Computed values

crystal & symmetry & case & functional & remark & work function [eV] \\
\hline
CoFe2Ni2 & R-3m & (10-11) surface plane, 8.5 Å thin film & r2SCAN meta-GGA & doubtful: the cells may differ in a second way, such as a distortion that only some of them made, so their differences needn't come from the stated change & 4.6 \\
Ta3Nb3Pt2 & R32 & (10-10) surface, 4.2 Å film & HSE03 & - & 3.9 \\
BSe & - & Si substituting for B in a sheet, 1 in 32 & DFT (PBEsol) & - & 2.9 \\
VW8 & I4/mmm & (110) surface, 13.3 Å film & HSEsol & - & 5.0 \\
hexagonal OZr & P-62m & (10-11) surface plane, 5.2 Å thin film & HSE06 hybrid DFT & - & 3.1 \\
HfTaC2 & P4/nmm & (110) surface, 6.8 Å film & DFT (PBEsol) & - & 3.5 \\
CrRuTa6 & I4/mmm & (100) surface plane, 8.9 Å thin film & r2SCAN+rVV10 & - & 4.8 \\
BaSr2Zn & - & slab cut parallel to the (110) plane, thickness ≈ 8 Å, indices referred to the ordered cell, La substituted for the outermost Ba & HSE06 hybrid DFT & - & 2.7 \\
AsAuSn & - & slab cut parallel to the (11-20) plane, ~8 Å thick, indexed on the ordered crystal's axes & r2SCAN meta-GGA & - & 4.7 \\
FeIr2Rh & Pmm2 & (110) surface plane, 8.7 Å thin film & DFT (PBEsol) & not the ground state & 5.4 \\
Al2CuSc3 & - & slab cut parallel to the (101) plane, t_film ≈ 12 Å, surface ∥ parent {310}_cubic, outermost Al → In & r2SCAN meta-GGA & - & 3.5 \\
Ni2W & P6/mmm & (10-10) surface plane, 3.5 Å thin film & HSE06 hybrid DFT & doubtful & 4.5 \\
Ge2Ni2TiZr & R3m & (11-20) surface plane, 6.0 Å thin film & N12 & - & 3.7 \\
CuMg3Y3Zn2 & P-62m & (10-10) surface plane, 12.8 Å thin film & HISS & - & 3.0 \\
La3PSe2 & C2/m & (010) surface plane, 19.1 Å thin film & mBEEF & - & 2.5 \\
InMg3Pd2 & P4/mmm & (110) surface plane, 6.6 Å thin film & rev-vdW-DF2 & - & 4.0 \\
AsBaGaRh2 & I4mm & (100) surface plane, 6.3 Å thin film & MVS & - & 3.7 \\
Nb3Si2 & P4/mbm & (100) surface plane, 13.4 Å thin film & DFT (PBEsol) & - & 4.3 \\
Pd3AuSn & C2/c & (001) surface, 9.2 Å film & HSE06 hybrid DFT & - & 4.9 \\
CaIn2Pt4Y & P-6m2 & (11-20) surface plane, 9.1 Å thin film & HSE06 hybrid DFT & - & 3.9 \\
Hf5Te4 & I4/m & (101) surface plane, 14.1 Å thin film & HSEsol & - & 3.7 \\
AuAgIn & I4mm & (110) surface, 11.2 Å film & HSE06 hybrid DFT & doubtful & 4.3 \\
Ca2Si2SrZn2 & R-3m & (11-20) surface plane, 6.3 Å thin film & r2SCAN meta-GGA & - & 3.4 \\
F6InPt & C2/m & 2D sheet, layer number N = 1 & rVV10 & - & 6.6 \\
C2Ta2Ti & C2/c & (110) surface plane, 8.8 Å thin film & DFT (PBEsol) & - & 3.8 \\
Cr3C2 & Cmcm & (110) surface, 8.0 Å film & r2SCAN meta-GGA & - & 4.3 \\
Ag2InZn & I4/mmm & (100) surface plane, 4.1 Å thin film & DFT (PBEsol) & - & 4.1 \\
CaPtZn3 & - & slab cut parallel to the (110) plane, thickness ≈ 10 Å, indexed as {112} in the underlying tetragonal cell, La substituted for the outermost Ca & EV93 & - & 2.7 \\
Ti4SnN2O & P-6m2 & (11-20) surface, 7.6 Å film & r2SCAN meta-GGA & - & 3.5 \\
Pd5Au & C2/m & (100) surface, 6.8 Å film & MVS & - & 5.2 \\
AuBa2Mg & R3m & (11-20) surface plane, 19.0 Å thin film & DFT (PBEsol) & - & 2.8 \\
Pt4Sn & I4/m & (110) surface plane, 8.9 Å thin film & vdW-DF2 & - & 5.1 \\